First-principles data

[LDA] MgCdHf2O6 (Amm2) (remark: doubtful: it includes the strain energy of another functional's geometry): mixing enthalpy with respect to Cmcm CdHfO3 and Cmcm MgHfO3 = 6.467 meV/atom
[LDA] Ga3B2NAs4 (R3m): volume per atom = 16.2 Å^3/atom
[PBEsol] ZrVSn (P4/nmm): polarization-averaged intraband plasma energy = 3.351 eV, ħω_p,ab = 3.728 eV, free-carrier plasma energy in the c direction = 2.427 eV, product of resistivity and electron mean free path, averaged over directions = 17.96 10⁻¹⁶ Ω m², basal-plane ρλ = 14.90 10⁻¹⁶ Ω m², c-axis resistivity scaling figure of merit (ρ0λ) = 30.46 10⁻¹⁶ Ω m²
[PET-MAD-S 1.6+D3(BJ) (machine-learned potential)] InGa4Sb5 (R3m): ΔEf = -0.20 eV/atom
[PET-OMat-S (machine-learned potential)] In3GaSbAs3 (P3m1) (remark: without LO-TO splitting): highest phonon wavenumber at q = 0 (without LO–TO splitting) = 222 cm^-1
[PBEsol+DMFT] MgMnSn (P4/nmm): long-time d-shell moment in the paramagnet (maximum over sites) = 3.467 Bohr magnetons, largest instantaneous d-shell magnetic moment = 3.615 Bohr magnetons
[vdW-DF-cx] W2GaC (R3m), +2.4% biaxial strain in the (0001) plane: average DOS within approximately ±0.2 eV of the Fermi level = 0.576 states/eV per atom, average vF = 4.972 10⁵ m/s
[vdW-DF2] ScCuAg2 (P4mm): average DOS within approximately ±0.2 eV of the Fermi level = 0.537 states/eV per atom, average vF = 4.561 10⁵ m/s
[PBEsol0] Pb3MgGeTe5 (R3m): calculated smallest direct gap = 1.446 eV
[HLE17] Ga3AlN3As (R3m), on the lattice of Ga3AlN3P (remark: doubtful: the gap is so narrow that the bands may be crossed or inverted): calculated smallest direct gap = 0.067 eV
[r2SCAN0] La3Au3SbP2H3 (R3), on the lattice of La3Au3SbAs2H3: calculated energy band gap = 1.56 eV
[LDA] Ga4GeP2Se (I-42m): calculated energy band gap = 0.82 eV